Calculated properties

MnGa$_{2}$ (space group P4/mmm) by r2SCAN meta-GGA -> largest site-resolved magnetic moment 2.54 μ_B, saturation magnetic polarisation J$_{s}$ 0.00 T, magnitude of the spin polarization at the Fermi level 0.00 %, energy gain of the FM state over the most stable alternative spin configuration -30 meV per magnetic atom
Cu$_{6}$ZnSi (space group P$\bar{6}$m2), (0001) surface plane by r2SCAN meta-GGA -> surface energy per unit area 1.31 J m-2
Fe$_{13}$Co$_{2}$ (space group C2/m) by r2SCAN meta-GGA -> calculated energy gap 0.00 eV
Cu$_{3}$VO$_{6}$ (space group Cmc2$_{1}$) by r²SCAN+U -> cell volume per atom 12.5 A^3/atom
GaAlTe$_{3}$ (space group Cc) by r²SCAN+rVV10 -> elastic shear modulus 19 GPa, E 48 GPa
Si2N3H (space group Cmc21), (010) surface by r²SCAN+rVV10 -> surface energy per unit area 2.14 J m-2
ScSe5 (space group P-1) by r2SCAN meta-GGA -> elastic shear modulus 10 GPa, E 25 GPa
TiCoPt2 (space group P4/mmm) by r2SCAN meta-GGA -> elastic shear modulus 126 GPa, E 319 GPa
RuO4 (space group P-43n) by r²SCAN+rVV10 -> cell volume per atom 14.3 A^3/atom
Ba$_{2}$Ru$_{3}$O$_{10}$ (space group C2/m), double counting: fixed, bands: r2scan, kelvin: 600 by r²SCAN+DMFT at 600 K with a fixed double counting -> magnetic-ion PDOS normalized to the total DOS at the poorer DMFT gap edge (0 when the gap is absent or determined by a wide band) 0.00 %
Li$_{5}$Ni$_{2}$Fe$_{5}$O$_{12}$ (space group C2) by r2SCAN meta-GGA -> volumetric mass density 4.86 g/cc, cohesive energy 4.87 eV atom⁻¹
AlSiSe (space group R-3m) by AFQMC on cohesion (against r²SCAN) -> AFQMC correction to the cohesive energy 0.09 eV atom⁻¹
Bi$_{2}$HgO$_{5}$ (space group Pbca) by a photovoltaic cell's simulation (drift-diffusion, with HSE06's gap and AMSET on r²SCAN's bands) -> power conversion efficiency under 638 nm laser illumination 22.6 %, FF (laser, λ = 638 nm) 64 %, short-circuit current density J$_{sc}$ normalized to laser irradiance at 638 nm 467 mA/W, open-circuit voltage (V$_{OC}$) at a laser wavelength of 638 nm 0.75 V
LuSc(BO$_{3}$)$_{2}$ (space group R$\bar{3}$) by derived from DFT (r²SCAN) -> band gap of the r2SCAN starting point for G0W0 5.03 eV
Ba$_{2}$HOI (space group Cmme), ion: H, by: vacancy, directions: 1 by a learned potential (on structures that it relaxed and DFT didn't) -> activation energy for hydrogen migration by the vacancy mechanism along the most favourable path, from a machine-learned interatomic potential 0.37 eV
Ti6SiN4 (space group P63/mmc) by r2SCAN meta-GGA -> heat of formation -1.55 eV atom⁻¹